Task: estimate the PBEsol on HSE06 geometries result for C on a lattice site neighboring Au on a lattice site (C<sub>Si</sub>–Au<sub>Si</sub>) in diamond cubic Si (charge -1, spin 1, about C3v symmetry, nucleus: Si with 3 Si at 2.35 Å and 1 Au at 2.47 Å, 2.47 Å from the atom with the most spin, mean of 3 alike) (remark: the isotropic part lacks core polarization).
Answer: isotropic ²⁹Si hyperfine coupling a -66.8 MHz and axial ²⁹Si hyperfine coupling b (A∥ = a + 2b) -11.4 MHz

Task: estimate the r2SCAN on HSE06 geometries result for the H interstitial (H<sub>i</sub>) in beta-Si<sub>3</sub>N<sub>4</sub> (space group #176) (charge 0, spin 1/2, about C3h symmetry, nucleus: Si with 4 N at 1.73 to 1.74 Å, 2.68 Å from the atom with the most spin, mean of 3 alike) (remark: this charge is never the stable one; the isotropic part lacks core polarization).
Answer: isotropic ²⁹Si hyperfine coupling a -3.00 MHz and axial ²⁹Si hyperfine coupling b (A∥ = a + 2b) -0.49 MHz

Task: estimate the PBEsol on HSE06 geometries result for As on Si's site next to interstitial O in alpha-quartz SiO2 (space group P3221) (charge 0, spin 1/2, about C1 symmetry, nucleus: Si with 4 O at 1.61 to 1.62 Å, 3.02 Å from the atom with the most spin) (remark: the isotropic part lacks core polarization).
Answer: isotropic ²⁹Si hyperfine coupling a 0.16 MHz and axial ²⁹Si hyperfine coupling b (A∥ = a + 2b) -0.41 MHz

Task: estimate the PBEsol on HSE06 geometries result for a Si vacancy defect neighboring Si-site Ti (Vac<sub>Si</sub>–Ti<sub>Si</sub>) in 4H-SiC (4H polytype, charge -2, spin 1, on the hexagonal site of Si and the quasi-cubic site of Si, about Cs symmetry, nucleus: Si with 4 C at 1.83 to 1.91 Å, 1.83 Å from the atom with the most spin, mean of 2 alike, the 3rd highest in isotropic coupling's size of 3 such) (remark: the isotropic part lacks core polarization).
Answer: isotropic ²⁹Si hyperfine coupling a 8.06 MHz and axial ²⁹Si hyperfine coupling b (A∥ = a + 2b) -0.45 MHz

Task: estimate the PBEsol on HSE06 geometries result for Zn on Si's site in Si2N2O (space group Cmc21) (charge +1, spin 3/2, about C1 symmetry, nucleus: Si with 1 O at 1.61 Å and 3 N at 1.70 to 1.75 Å, 3.36 Å from the atom with the most spin, mean of 3 alike) (remark: not fully relaxed; the isotropic part lacks core polarization).
Answer: isotropic ²⁹Si hyperfine coupling a 6.60 MHz and axial ²⁹Si hyperfine coupling b (A∥ = a + 2b) 0.14 MHz